DFT results

Ni₄AuIn (space group F4̄3m, cubic)
functional: r2SCAN
first-neighbor distance r(Ni–Ni): 2.40 Å
Ni–Au nearest-neighbor distance: 2.82 Å
Ni–In nearest-neighbor distance: 2.82 Å

Sc₄Mg₅ (space group I4/mmm, tetragonal)
functional: r2SCAN
first-neighbor distance r(Mg–Mg): 3.13 Å
Sc–Mg nearest-neighbor distance: 3.16 Å